First-principles data

Within r²SCAN, LaLu₃O₄Cl₄ (space group I4mm) (remark: doubtful: it includes the strain energy of another functional's geometry) is found to have an enthalpy of mixing ΔH_mix from the P4/nmm end members LaOCl and LuOCl of 27.79 meV atom⁻¹.
La₃LuO₄Cl₄ (space group I4mm) was studied in PBE (remark: doubtful: the cell and its end members may not have kept one structure), where its enthalpy of mixing ΔH_mix from the P4/nmm end members LaOCl and LuOCl equals 14.68 meV atom⁻¹.